Computed values

Calculations on B4 Ni5 Pr2 [C2/m, #12] with r2SCAN yield a reflectance (450 nm) of 46 %, a reflectance (550 nm) of 47 %, a reflectance (633 nm) of 52 % and a reflectance (650 nm) of 53 %.

With r2SCAN, we obtain for Ni1 Pt1 Si1 [Pnma, #62] a reflectance (450 nm) of 47 %, a reflectance (550 nm) of 58 %, a reflectance (633 nm) of 64 % and a reflectance (650 nm) of 65 %.

With r2SCAN, we obtain for Y2Ni [Pnma] a reflectance (450 nm) of 43 %, a reflectance (550 nm) of 51 %, a reflectance (633 nm) of 52 % and a reflectance (650 nm) of 52 %.

Calculations on Ir4 Sb3 Sr2 Zn1 [P-4m2, #115] with r2SCAN yield a reflectance (450 nm) of 45 %, a reflectance (550 nm) of 54 %, a reflectance (633 nm) of 55 % and a reflectance (650 nm) of 55 %.

With r2SCAN, we obtain for Mg3 Pt1 Sc4 [P4/mmm, #123] a reflectance (450 nm) of 51 %, a reflectance (550 nm) of 52 %, a reflectance (633 nm) of 53 % and a reflectance (650 nm) of 54 %.

Calculations on Al1 Hf1 Ni1 Rh1 [F-43m, #216] with r2SCAN yield a reflectance (450 nm) of 42 %, a reflectance (550 nm) of 37 %, a reflectance (633 nm) of 39 % and a reflectance (650 nm) of 40 %.

Calculations on Ir1 Sb1 Y2 [Amm2, #38] with r2SCAN yield a reflectance (450 nm) of 54 %, a reflectance (550 nm) of 50 %, a reflectance (633 nm) of 47 % and a reflectance (650 nm) of 48 %.

Calculations on Al1 Mn2 Ru1 [F-43m, #216] with r2SCAN yield a reflectance (450 nm) of 55 %, a reflectance (550 nm) of 54 %, a reflectance (633 nm) of 53 % and a reflectance (650 nm) of 53 %.

With r2SCAN, we obtain for Fe8 Si1 [I4/mmm, #139] a reflectance (450 nm) of 52 %, a reflectance (550 nm) of 56 %, a reflectance (633 nm) of 59 % and a reflectance (650 nm) of 59 %.

Calculations on Ca4 Pd3 Sb8 [P-4m2, #115] with r2SCAN+rVV10 yield a reflectance (450 nm) of 53 %, a reflectance (550 nm) of 70 %, a reflectance (633 nm) of 75 % and a reflectance (650 nm) of 75 %.

With r2SCAN, we obtain for Ba3Al2Ge2 [Immm] a reflectance (450 nm) of 45 %, a reflectance (550 nm) of 41 %, a reflectance (633 nm) of 42 % and a reflectance (650 nm) of 43 %.

Calculations on Al1 Cu1 Sm1 [P-62m, #189] with r2SCAN yield a reflectance (450 nm) of 52 %, a reflectance (550 nm) of 54 %, a reflectance (633 nm) of 54 % and a reflectance (650 nm) of 53 %.

Calculations on Al2 Au3 Cu4 [P-1, #2] with r2SCAN yield a reflectance (450 nm) of 53 %, a reflectance (550 nm) of 58 %, a reflectance (633 nm) of 70 % and a reflectance (650 nm) of 73 %.

With r2SCAN, we obtain for Ga1 La1 Ni1 P1 Rh1 [P4/nmm, #129] a reflectance (450 nm) of 41 %, a reflectance (550 nm) of 45 %, a reflectance (633 nm) of 51 % and a reflectance (650 nm) of 52 %.

Calculations on La2 Pt6 Sb1 [C2/m, #12] with r2SCAN yield a reflectance (450 nm) of 46 %, a reflectance (550 nm) of 50 %, a reflectance (633 nm) of 55 % and a reflectance (650 nm) of 56 %.

Calculations on BiCu2Te2 [P63/mmc] with r2SCAN+rVV10 yield a reflectance (450 nm) of 63 %, a reflectance (550 nm) of 59 %, a reflectance (633 nm) of 59 % and a reflectance (650 nm) of 59 %.